First-principles data

crystal & case & theory & remark & ¹⁷O QCC (C_Q) [MHz] \\
\hline
low-density amorphous structure of InGaZnO4 at 5.53 grams per cubic centimetre & O atom (bonded to 2 In, 1 Ga and 1 Zn; 3.00 Å from the defect) at interstitial H (charge +1; as a hydroxyl; nearest metals Ga at 2.4 Å, Ga at 2.6 Å, Zn at 2.6 Å, Zn at 2.9 Å and Ga at 3.0 Å) & HSE06 on r²SCAN geometries & such values missed their lab check; a learned potential made the glass & -1.09 \\